Crystal  Space group  System  Functional  Remark  Result
ZnPtBa  P6̄m2  -  r2SCAN+SOC  -  density of states within about 0.2 eV of the Fermi energy 0.375 states/eV per atom; mean magnitude of the group velocity on the Fermi surface 5.249 10⁵ m/s
GaNi₅Se₂  I4/mmm  atomically thin sheet, 1L  HISS  -  density of states within about 0.2 eV of the Fermi energy 0.279 states/eV per atom
NiCo  P3̄m1  (101̄1) face, film thickness 6.2 Å  DFT-PBEsol  -  density of states within about 0.2 eV of the Fermi energy 1.417 states/eV per atom; DOS spin polarization near E_F -77.24 %; highest spin moment of any atom 1.790 Bohr magnetons
Hf₃ScTe₈  C2/m  atomically thin sheet, 1L  rVV10  -  density of states within about 0.2 eV of the Fermi energy 0.211 states/eV per atom
Sn4PSe3  I4/mmm  (100) surface, 11.6 Å film  HISS  -  density of states within about 0.2 eV of the Fermi energy 0.283 states/eV per atom
TlSr  -  slab model of the (110) surface, thickness of about 8 Å, with substitution of the outermost Sr by Ba  DFT-r2SCAN  doubtful  density of states within about 0.2 eV of the Fermi energy 0.475 states/eV per atom
KAgF5  -  (100) film, about 13 Å thick (on the ordered crystal's own axes), with Cl for the outermost F  HISS  -  density of states within about 0.2 eV of the Fermi energy 0.062 states/eV per atom
CuNb₂  -  slab model of the (001) surface, thickness: approx. 9 Å  HISS  -  density of states within about 0.2 eV of the Fermi energy 0.715 states/eV per atom
GaHf₂N  P6₃/mmc  (101̄0) face, film thickness 8.3 Å  r2SCAN+SOC  -  density of states within about 0.2 eV of the Fermi energy 0.478 states/eV per atom
WTa  P1̄  (100) face, film thickness 10.5 Å  mBEEF  -  density of states within about 0.2 eV of the Fermi energy 0.911 states/eV per atom
YGa3Al2  P-3m1  (10-10) surface, 7.8 Å film  DFT-HSE06  -  density of states within about 0.2 eV of the Fermi energy 0.289 states/eV per atom
Ru₇Nb₆  R3̄m  (101̄1) face, film thickness 13.1 Å  DFT-r2SCAN  -  density of states within about 0.2 eV of the Fermi energy 0.939 states/eV per atom
TaHf₄N₄  I4/m  -  r2SCAN+SOC  -  density of states within about 0.2 eV of the Fermi energy 0.264 states/eV per atom
BaPdZnAl  R3m  (11-20) surface, 4.4 Å film  DFT-r2SCAN  -  density of states within about 0.2 eV of the Fermi energy 0.720 states/eV per atom
Sr2CuGe2  C2/m  (010) surface, 8.7 Å film  DFT-HSE06  -  density of states within about 0.2 eV of the Fermi energy 0.445 states/eV per atom
BiCa  P6₃/mmc  (101̄0) face, film thickness 16.8 Å  DFT (LDA)  doubtful  density of states within about 0.2 eV of the Fermi energy 0.363 states/eV per atom
AlCuNi₂  I4̄m2  (100) face, film thickness 7.1 Å  DFT-r2SCAN  -  density of states within about 0.2 eV of the Fermi energy 0.717 states/eV per atom
Au₅Ta  P6̄2m  (101̄0) face, film thickness 12.8 Å  r2SCAN+SOC  -  density of states within about 0.2 eV of the Fermi energy 0.575 states/eV per atom
Al₃NbTi₂  P3̄m1  -  DFT-PBEsol  -  density of states within about 0.2 eV of the Fermi energy 0.656 states/eV per atom
B2 TlLa  -  (110) face, film thickness 5.5 Å  DFT-r2SCAN  -  density of states within about 0.2 eV of the Fermi energy 0.969 states/eV per atom
SnAuNiSb  -  slab model of the (112̄0) surface, with a thickness of about 10 Å, orientation given in the ordered crystal's own axes  DFT-PBEsol  -  density of states within about 0.2 eV of the Fermi energy 0.535 states/eV per atom
AlCuPt₄Co₂  Cm  (010) face, film thickness 5.4 Å  DFT-r2SCAN  -  density of states within about 0.2 eV of the Fermi energy 0.621 states/eV per atom; DOS spin polarization near E_F -18.99 %; highest spin moment of any atom 2.126 Bohr magnetons
Al₄Ni₂NbTa  Cm  (010) face, film thickness 3.8 Å  DFT-r2SCAN  -  density of states within about 0.2 eV of the Fermi energy 0.716 states/eV per atom
Bi₂CuTi₄  I4/mcm  (101) face, film thickness 10.9 Å  DFT-HSE06  -  density of states within about 0.2 eV of the Fermi energy 0.659 states/eV per atom